DFT results

Within r2SCAN+rVV10, the reaction O-BiCl2* + Sb(SiMe3)3 → O-BiCl(Sb(SiMe3)2)* + SiMe3Cl (ligand swap with a co-reactant; following O-H* + BiCl3 → O-BiCl2* + HCl; the grafted Bi is bonded to one O of the surface) on α-cristobalite SiO₂(101) terminated by 4.9 non-geminal single silanol groups per nm² (1.63 nm² cell) is found to have a zero-point correction to the activation barrier (from the adsorbed state) of 0.00 eV, a zero-point correction to the transition-state energy (relative to the separated reactants) of 0.01 eV, a zero-point correction to the adsorption energy before reaction of 0.01 eV and a zero-point correction to the reaction energy (from the separated reactants to the separated products) of -0.01 eV.